{"compound": "RhCl* → Rh* + Cl* on Rh(100)", "method": "harmonic transition-state theory on optB88-vdW//rev-vdW-DF2", "remark": "the same calculation in rev-vdW-DF2 missed its lab check on barriers", "log10(k1/s⁻¹), forward step, T = 200 °C": 10.5, "log10(k1/s⁻¹), forward step, T = 300 °C": 10.8, "log10(k1/s⁻¹), forward step, T = 400 °C": 11.0, "log₁₀(k_−1/s⁻¹), reverse step, per site with θ = 1 for each reacting adsorbate, T = 300 °C": 9.4}
{"compound": "surface step MoCl4* + Si* → MoCl3* + SiCl* on the Mo/Si-terminated (110) surface of tetragonal MoSi2", "method": "harmonic transition-state theory on RPBE//rev-vdW-DF2", "200 °C forward rate constant per site at unit coverages, log10(k/s⁻¹)": 1.6, "300 °C forward rate constant per site at unit coverages, log10(k/s⁻¹)": 3.6, "400 °C forward rate constant per site at unit coverages, log10(k/s⁻¹)": 5.1, "log₁₀(k_−1/s⁻¹), reverse step, per site with θ = 1 for each reacting adsorbate, T = 300 °C": 5.7}
{"compound": "detachment of a ligand from Ir(acac)3* to form Ir(acac)2* and acac* on the (100) facet of iridium", "system": "acac: acetylacetonate", "method": "harmonic transition-state theory on rev-vdW-DF2", "remark": "this method missed its lab check on barriers; DFT didn't follow the whole path", "log10(k1/s⁻¹), forward step, T = 200 °C": -4.4, "log10(k1/s⁻¹), forward step, T = 300 °C": -1.4, "log10(k1/s⁻¹), forward step, T = 400 °C": 0.7, "log₁₀(k_−1/s⁻¹), reverse step, per site with θ = 1 for each reacting adsorbate, T = 300 °C": -22.5, "log₁₀ of the surface reaction probability per collision from the gas phase at 300 °C": 0.0}
{"compound": "dissociation of CH3O* into HCHO* and H* on N-terminated ε-TaN(10-11)", "method": "harmonic transition-state theory on optB88-vdW//rev-vdW-DF2", "remark": "the same calculation in rev-vdW-DF2 missed its lab check on barriers", "log10(k1/s⁻¹), forward step, T = 200 °C": 0.8, "log10(k1/s⁻¹), forward step, T = 300 °C": 2.8, "log10(k1/s⁻¹), forward step, T = 400 °C": 4.3, "log₁₀(k_−1/s⁻¹), reverse step, per site with θ = 1 for each reacting adsorbate, T = 300 °C": -2.8}
{"compound": "HCOOH(ads) → COOH(ads) + H(ads) on Mo(321) at a Br precoverage of 6.3 nm⁻²", "system": "1.11 nm² cell", "method": "harmonic transition-state theory on optB88-vdW//rev-vdW-DF2", "remark": "the same calculation in rev-vdW-DF2 missed its lab check on clean surfaces' barriers", "log10(k1/s⁻¹), forward step, T = 200 °C": 8.7, "log10(k1/s⁻¹), forward step, T = 300 °C": 9.4, "log10(k1/s⁻¹), forward step, T = 400 °C": 9.9, "log₁₀(k_−1/s⁻¹), reverse step, per site with θ = 1 for each reacting adsorbate, T = 300 °C": 3.8}
{"compound": "reaction SiCH3* → CH3* + Si* on Si/Ti-terminated C54-TiSi2(131) (axes a < b < c)", "method": "harmonic transition-state theory on optB88-vdW//rev-vdW-DF2", "remark": "the same calculation in rev-vdW-DF2 missed its lab check on barriers", "log10(k1/s⁻¹), forward step, T = 200 °C": 7.6, "log10(k1/s⁻¹), forward step, T = 300 °C": 8.5, "log10(k1/s⁻¹), forward step, T = 400 °C": 9.2, "log₁₀(k_−1/s⁻¹), reverse step, per site with θ = 1 for each reacting adsorbate, T = 300 °C": 9.8}
{"compound": "N2O* → NO* + N* on Ru(0001) at an hfac precoverage of 1.3 nm⁻²", "system": "1.59 nm² cell, hfac: hexafluoroacetylacetonate", "method": "harmonic transition-state theory on r2SCAN+rVV10//rev-vdW-DF2", "remark": "the same calculation in rev-vdW-DF2 missed its lab check on clean surfaces' barriers", "log10(k1/s⁻¹), forward step, T = 200 °C": 11.4, "log10(k1/s⁻¹), forward step, T = 300 °C": 11.7, "log10(k1/s⁻¹), forward step, T = 400 °C": 11.9, "log₁₀(k_−1/s⁻¹), reverse step, per site with θ = 1 for each reacting adsorbate, T = 300 °C": -9.1, "base-10 logarithm of the reaction probability per incident gas molecule at 300 °C, if not blocked by the layer": 0.0}
{"compound": "CH3CH2CH3* → CH3CHCH3* + H* on the Al-terminated NiAl(100) surface", "method": "harmonic transition-state theory on RPBE//rev-vdW-DF2", "remark": "the reactant is unbound in this method, so this means little", "log10(k1/s⁻¹), forward step, T = 200 °C": 0.6, "log10(k1/s⁻¹), forward step, T = 300 °C": 2.5, "log10(k1/s⁻¹), forward step, T = 400 °C": 3.9}
{"compound": "the reaction Hf(N(CH3)2)4(NH)* → Hf(HN(CH3)2)(N(CH3)2)3N* on Hf/N-terminated HfN(100)", "method": "harmonic transition-state theory on RPBE//rev-vdW-DF2", "log10(k1/s⁻¹), forward step, T = 200 °C": -4.6, "log10(k1/s⁻¹), forward step, T = 300 °C": -1.7, "log10(k1/s⁻¹), forward step, T = 400 °C": 0.3, "log₁₀ of the backward rate constant kb (s⁻¹) at 300 °C": 5.2}
{"compound": "the reaction Co(iPr-dad)2* → Co(iPr-dad)* + iPr-dad* on Co/Si-terminated CoSi(100) precovered with 5.1 Cl per nm²", "system": "1.56 nm² cell, iPr-dad: 1,4-diisopropyl-1,4-diazabutadiene", "method": "harmonic transition-state theory on RPBE//rev-vdW-DF2", "remark": "the barrier may be far too high, as the path may not begin at the reactant's lowest pose; the surface itself rearranges; the layer rearranges into a higher form than its reference, and a lower one may exist; a lower path may have been missed; DFT didn't follow the whole path; may be too fast, as any rise to the separated fragments isn't counted; the reactant is unbound in this method, so this means little", "log10(k1/s⁻¹), forward step, T = 200 °C": -23.7, "log10(k1/s⁻¹), forward step, T = 300 °C": -17.5, "log10(k1/s⁻¹), forward step, T = 400 °C": -13.1}
{"compound": "reaction WCl6(a) + H(a) → WCl5(a) + HCl(a) on Si-terminated (112) tetragonal WSi2 precovered to 7.2 H per nm²", "system": "1.24 nm² cell", "method": "harmonic transition-state theory on rev-vdW-DF2", "remark": "this method missed its lab check on clean surfaces' barriers; the layer rearranges into a higher form than its reference, and a lower one may exist; a ligand has nearly left the adsorbed molecule; may be too fast, as any rise to the separated fragments isn't counted", "200 °C forward rate constant per site at unit coverages, log10(k/s⁻¹)": -8.0, "300 °C forward rate constant per site at unit coverages, log10(k/s⁻¹)": -4.3, "400 °C forward rate constant per site at unit coverages, log10(k/s⁻¹)": -1.6}
{"compound": "CH3NC(CH2)NCH3* → CH3NC(CH2)NCH2* + H* on Al/Cu-terminated θ-CuAl2(101)", "method": "harmonic transition-state theory on RPBE//rev-vdW-DF2", "log10(k1/s⁻¹), forward step, T = 200 °C": 3.0, "log10(k1/s⁻¹), forward step, T = 300 °C": 4.8, "log10(k1/s⁻¹), forward step, T = 400 °C": 6.0, "log₁₀(k_−1/s⁻¹), reverse step, per site with θ = 1 for each reacting adsorbate, T = 300 °C": 7.1}
{"compound": "reaction Ni(CO)* → Ni* + CO* on Ni-terminated δ-Ni2Si(100) (axes b < a < c) precovered with 15.3 Si per nm²", "system": "1.05 nm² cell", "method": "harmonic transition-state theory on rev-vdW-DF2", "remark": "this method missed its lab check on clean surfaces' barriers; the barrier may be far too high, as the path may not begin at the reactant's lowest pose", "log10(k1/s⁻¹), forward step, T = 200 °C": 3.2, "log10(k1/s⁻¹), forward step, T = 300 °C": 4.8, "log10(k1/s⁻¹), forward step, T = 400 °C": 6.0}
{"compound": "SiH2SiH2_ad → 2 SiH2_ad on Si/Ti-terminated Ti5Si3(0001)", "method": "harmonic transition-state theory on optB88-vdW//rev-vdW-DF2", "remark": "the same calculation in rev-vdW-DF2 missed its lab check on barriers; the program warned about an electronic state", "log10(k1/s⁻¹), forward step, T = 200 °C": 5.1, "log10(k1/s⁻¹), forward step, T = 300 °C": 6.6, "log10(k1/s⁻¹), forward step, T = 400 °C": 7.6, "log₁₀(k_−1/s⁻¹), reverse step, per site with θ = 1 for each reacting adsorbate, T = 300 °C": 1.5}
{"compound": "the reaction CCHCH2CHC* + O* → CCHCHCHC* + OH* on Pt(111)", "method": "harmonic transition-state theory on optB88-vdW//rev-vdW-DF2", "remark": "the same calculation in rev-vdW-DF2 missed its lab check on barriers", "200 °C forward rate constant per site at unit coverages, log10(k/s⁻¹)": -0.9, "300 °C forward rate constant per site at unit coverages, log10(k/s⁻¹)": 1.6, "400 °C forward rate constant per site at unit coverages, log10(k/s⁻¹)": 3.3, "log₁₀(k_−1/s⁻¹), reverse step, per site with θ = 1 for each reacting adsorbate, T = 300 °C": 0.5}
{"compound": "the reaction Ti(N(CH3)2)2(NH2)Cl* + H* → Ti(N(CH3)2)2(NH2)* + HCl* on N/Ti-terminated TiN(100)", "method": "harmonic transition-state theory on optB88-vdW//rev-vdW-DF2", "remark": "the same calculation in rev-vdW-DF2 missed its lab check on barriers; the saddle is only one stage's, and another may be higher; freeing the products takes more than this barrier; DFT didn't follow the whole path; a reactant or product has no intact minimum", "200 °C forward rate constant per site at unit coverages, log10(k/s⁻¹)": -11.4, "300 °C forward rate constant per site at unit coverages, log10(k/s⁻¹)": -6.9, "400 °C forward rate constant per site at unit coverages, log10(k/s⁻¹)": -3.7}
{"compound": "reaction AlH3(N(CH3)3)* → AlH3* + N(CH3)3* on Al/Ir-terminated IrAl(110) precovered with 2.9 CH2CHCH2 per nm²", "system": "1.02 nm² cell", "method": "harmonic transition-state theory on RPBE//rev-vdW-DF2", "remark": "a bond is so stretched that an adsorbate may be little more than its pieces; the barrier may be far too high, as the path may not begin at the reactant's lowest pose; only an estimate, as no saddle converged; may be too fast, as any rise to the separated fragments isn't counted", "log10(k1/s⁻¹), forward step, T = 200 °C": 12.7, "log10(k1/s⁻¹), forward step, T = 300 °C": 12.9, "log10(k1/s⁻¹), forward step, T = 400 °C": 13.0}
{"compound": "reaction Ni(tmeda)Cl2* → Ni(tmeda)Cl* + Cl* on Ni/Si-terminated NiSi(010) (axes b < a < c)", "system": "tmeda: tetramethylethylenediamine", "method": "harmonic transition-state theory on r2SCAN+rVV10//rev-vdW-DF2", "remark": "the same calculation in rev-vdW-DF2 missed its lab check on barriers; may be bound too weakly, as this method favours another spin; the barrier may be too low, as DFT didn't follow the whole path; it probably has a faster way to split", "log10(k1/s⁻¹), forward step, T = 200 °C": 12.1, "log10(k1/s⁻¹), forward step, T = 300 °C": 12.3, "log10(k1/s⁻¹), forward step, T = 400 °C": 12.3, "log₁₀(k_−1/s⁻¹), reverse step, per site with θ = 1 for each reacting adsorbate, T = 300 °C": 4.5, "log₁₀ of the surface reaction probability per collision from the gas phase at 300 °C": 0.0}
{"compound": "the reaction CoCp(CO)2* → Co(cyclo[CCHCHCHCH])(CO)2* + H* on Si-terminated CoSi2(111) precovered with 6.1 Co per nm²", "system": "1.49 nm² cell", "method": "harmonic transition-state theory on rev-vdW-DF2", "remark": "this method missed its lab check on clean surfaces' barriers; an adsorbed state may be short-lived; it may split as it lands; may be too fast, as any rise to the separated fragments isn't counted", "log10(k1/s⁻¹), forward step, T = 200 °C": 6.0, "log10(k1/s⁻¹), forward step, T = 300 °C": 7.2, "log10(k1/s⁻¹), forward step, T = 400 °C": 8.0}
{"compound": "the reaction AlClF2* → AlF2* + Cl* on Al-terminated D023-ZrAl3(110)", "method": "harmonic transition-state theory on RPBE//rev-vdW-DF2", "log10(k1/s⁻¹), forward step, T = 200 °C": 10.1, "log10(k1/s⁻¹), forward step, T = 300 °C": 10.6, "log10(k1/s⁻¹), forward step, T = 400 °C": 11.0, "log₁₀(k_−1/s⁻¹), reverse step, per site with θ = 1 for each reacting adsorbate, T = 300 °C": 11.0, "log₁₀ of the surface reaction probability per collision from the gas phase at 300 °C": 0.0}
{"compound": "HCl* → Cl* + H* on Al-terminated Al3Ti(110) with 11.4 Cl/nm² preadsorbed", "system": "1.4 nm² cell", "method": "harmonic transition-state theory on rev-vdW-DF2", "remark": "this method missed its lab check on clean surfaces' barriers; the surface itself rearranges; the layer rearranges into a lower form than its reference; an adsorbed state may be short-lived; the layer has a lower arrangement that the search missed; counts from the reactant's rearranged layer; the top may be too high, as its layer is in a higher form than the reactant's; may include a further rebuilding of the surface", "log10(k1/s⁻¹), forward step, T = 200 °C": 6.7, "log10(k1/s⁻¹), forward step, T = 300 °C": 7.5, "log10(k1/s⁻¹), forward step, T = 400 °C": 8.0, "log₁₀(k_−1/s⁻¹), reverse step, per site with θ = 1 for each reacting adsorbate, T = 300 °C": 3.1}
{"compound": "*RuF2 → *RuF + *F on the Al/Ru-terminated RuAl(110) facet", "method": "harmonic transition-state theory on rev-vdW-DF2", "remark": "this method missed its lab check on barriers", "log10(k1/s⁻¹), forward step, T = 200 °C": 7.0, "log10(k1/s⁻¹), forward step, T = 300 °C": 8.2, "log10(k1/s⁻¹), forward step, T = 400 °C": 9.0, "log₁₀(k_−1/s⁻¹), reverse step, per site with θ = 1 for each reacting adsorbate, T = 300 °C": 5.5}
{"compound": "Si2Cl6* → SiCl2SiCl3* + Cl* on Br-precovered, Si-terminated TaSi2(10-12) (6.5 Br/nm²)", "system": "1.53 nm² cell", "method": "harmonic transition-state theory on RPBE//rev-vdW-DF2", "remark": "the barrier may be too high, as the path starts above the reactants' lowest state; the layer rearranges into a higher form than its reference, and a lower one may exist; DFT didn't follow the whole path; may be too fast, as any rise to the separated fragments isn't counted; the reactant is unbound in this method, so this means little", "log10(k1/s⁻¹), forward step, T = 200 °C": -24.1, "log10(k1/s⁻¹), forward step, T = 300 °C": -17.8, "log10(k1/s⁻¹), forward step, T = 400 °C": -13.3}
{"compound": "reaction Zr(CH3O)(MeCp)(CH3)* → Zr(MeCp)(CH3)* + CH3O* on Si-terminated ZrSi2(021) (axes c < a < b)", "method": "harmonic transition-state theory on optB88-vdW//rev-vdW-DF2", "remark": "the same calculation in rev-vdW-DF2 missed its lab check on barriers", "log10(k1/s⁻¹), forward step, T = 200 °C": 4.9, "log10(k1/s⁻¹), forward step, T = 300 °C": 6.4, "log10(k1/s⁻¹), forward step, T = 400 °C": 7.4, "log₁₀(k_−1/s⁻¹), reverse step, per site with θ = 1 for each reacting adsorbate, T = 300 °C": 4.5}